Computed values

V2CrFe in P4/mmm / r2SCAN meta-GGA / average partial charge on vanadium by Bader partitioning: 0.64 e / average partial charge on chromium by Bader partitioning: -0.31 e / average partial charge on iron by Bader partitioning: -0.98 e
Co2RuZnN in P4/mmm / r2SCAN meta-GGA / maximum local spin magnetic moment μ_spin within a sphere: 1.29 Bohr magnetons / ΔE (lowest non-altermagnetic order minus lowest altermagnetic order): -170 meV per magnetic atom
La2Zn3Ga in Fmmm / r2SCAN meta-GGA / mean atomic volume: 23.3 Å³ per atom
ordered Ba0.5Ca0.5Sb2 in Pm / r²SCAN+rVV10 / real permittivity ε′ at 633 nm: 12 / imaginary part of the dielectric function at 633 nm: 16